Calculated properties

Calculations on a P_C-Ti_Si pair in 4H-silicon carbide (4H polytype, charge 0, spin 1/2, on the quasi-cubic site of C and the quasi-cubic site of Si, about Cs symmetry, nucleus: Ti with 4 C at 1.97 to 2.40 Å, 1 P at 2.36 Å and 1 Si at 2.63 Å, part of the defect and with the most spin) with PBEsol on HSE06 geometries (remark: transition-metal guests' couplings missed their lab check; not fully relaxed; the orbital term is left out, and may be large) yield an A_dip(⁴⁷Ti) (A∥ = A_iso + 2A_dip) of 7.87 MHz.
With ωB97X-D3(BJ), we obtain for the gas-phase reaction PtCl2(CO)2 + CH3CH2OH → Pt(CH3CH2O)Cl(CO)2 + HCl a reaction entropy change ΔS at 298 K and a pressure of 1 bar of -23.0 J/(mol K) and a ΔZPE_rxn of -10.0 kJ mol⁻¹.
Calculations on the gas-phase reaction Co(Me-amd)2 → Co(Me-amd) + Me-amd (Me-amd: N,N'-dimethylacetamidinato) with a collision-limit estimate on r²SCAN-D4//PBE0-D3(BJ) (remark: not checked against measurements; a ground state's spin is unsure) yield a log10 of the upper limit to the high-pressure-limit rate constant (s⁻¹) at 200 °C of -22.3, a log10 of the upper limit to the high-pressure-limit rate constant (s⁻¹) at 300 °C of -14.8 and a log10 of the upper limit to the high-pressure-limit rate constant (s⁻¹) at 400 °C of -9.6.
Calculations on the protonolysis reaction ZrCl4 + (CH3)2NNH2 → Zr(CH3N(CH3)NH)Cl3 + HCl in the gas phase with transition-state theory with Eckart tunneling on ωB97M-V//ωB97X-D3(BJ) (remark: this method missed its lab check on rates) yield a common logarithm of the high-pressure limiting rate coefficient in cm³ molecule⁻¹ s⁻¹ at 100 °C of -16.2, a common logarithm of the high-pressure limiting rate coefficient in cm³ molecule⁻¹ s⁻¹ at 200 °C of -15.9, a common logarithm of the high-pressure limiting rate coefficient in cm³ molecule⁻¹ s⁻¹ at 300 °C of -15.7 and a common logarithm of the high-pressure limiting rate coefficient in cm³ molecule⁻¹ s⁻¹ at 400 °C of -15.5.
With r²SCAN, we obtain for an O atom (bonded to 4 In; 3.85 Å from the defect) at interstitial H (charge +1; as a hydroxyl; nearest metals Ga at 2.4 Å, In at 2.6 Å, Ga at 2.8 Å, Ga at 2.9 Å and In at 3.0 Å) in indium gallium oxide (amorphous, 2 In per 1 Ga) (remark: such values missed their lab check; a learned potential made the glass; the sign means little, as η is near 1) a ¹⁷O NMR quadrupolar coupling parameter C_Q of 1.60 MHz and a quadrupole asymmetry parameter η of 1.
Calculations on Ta on an interstitial site at the 1/2⟨111⟩ dislocation of screw character in Ta (tantalum) in No. 229 (Burgers vector 1/2⟨111⟩, line along ⟨111⟩, one defect per 8.5 Å of line) with GGA-PBEsol yield a distance of the lowest-energy site from the dislocation core centre of 3.5 Å and an excess Voronoi cell volume at its preferred segregation site in the solute-free core of 0.9 %.
With HSE06 on r²SCAN geometries, we obtain for a Ga atom (bonded to 4 O; 3.81 Å from the defect) at interstitial H (charge +1; as a hydroxyl; nearest metals Ga at 2.4 Å, Zn at 2.7 Å, Ga at 2.8 Å, Zn at 2.8 Å and Ga at 3.4 Å) in gallium zinc oxide (amorphous, 1 Ga per 1 Zn) (remark: such values missed their lab check; a learned potential made the glass) a ⁷¹Ga quadrupole coupling constant (C_Q) of -21.1 MHz.
With HSE06, we obtain for the point defect Rh_Ga in InGaZnO4 (IGZO) in No. 10 (Ga and Zn ordered in rows, charge -1, spin 1/2, about Cs symmetry, nucleus: Ga with 5 O at 1.87 to 2.15 Å, 5.51 Å from the atom with the most spin) a C_Q(⁶⁹Ga) of 7.74 MHz, a η of 0.61 and a Voronoi atomic spin population ρ of 0.001 electrons.
Calculations on the reaction Zr(OCH3)2* + F* + CH3OH(g) → Zr(OCH3)3* + HF(g) at a top Zr atom (originally bonded to 6 F) on (-111) crystal plane of beta-phase ZrF4, as a surface (1.80 nm² cell) with rev-vdW-DF2//r²SCAN+rVV10 (remark: not checked against measurements; a state may be metastable) yield a ligand-uptake reaction energy of 0.39 eV.
With r²SCAN+rVV10, we obtain for a surface O atom (bonded to H and 2 Hf; donating an H bond to S; 0.4 Å below the adsorbate-free surface's top heavy atom) beside reacted H2S (split into SH (on Hf) and H (on O)) on bare amorphous HfO2 substrate (coverage 0.84 per nm²) (remark: one small patch, and a learned potential made the glass; other products may be lower) a bonded O–H distance of 0.97 Å, a smallest bond length d(O–Hf) of 2.16 Å, a d_max(O–Hf) of 2.18 Å and a r(H···S) as hydrogen-bond donor of 2.64 Å.
With LAK + Boltzmann transport with a constant mean free path, we obtain for Nb7B4C4 in No. 71 (r2SCAN structure, axes a < b < c) (remark: the same calculation in r2SCAN missed its lab check; so anisotropic that a polycrystal's value can lie far from the mean) an apparent carrier concentration from the magnitude of the mean Hall coefficient at 295 K of 1.15 ×10²² cm⁻³ and a Hall mobility per nanometre of carrier mean free path (T = 295 K) of 2.70 cm2/V·s.
Calculations on the protonolysis reaction VCl4 + CH3CH(CH3)OH → V(CH3CH(CH3)O)Cl3 + HCl in the gas phase with ωB97M-V//ωB97X-D3(BJ) (remark: this method missed its lab check on activation energies) yield an enthalpy of activation at 298 K (doublet pathway, from separated reactants) of 5.7 kJ mol⁻¹.